Computed values

non-crystalline In–Ga–Zn oxide with [In]:[Ga]:[Zn] = 3:1:2, 24 Zn atoms, sample 3, generated by quenching, no defect introduced by DFT (r2SCAN) (remark: not checked against measurements; a learned potential made the glass) -> initial-state Zn 1s XPS shift (std. dev. over atoms) 0.35 eV, lowest Zn 1s core-electron binding energy (CEBE) shift from the site average in the initial-state picture -0.64 eV, highest Zn 1s binding energy shift from the atoms' average in the initial-state approximation 0.74 eV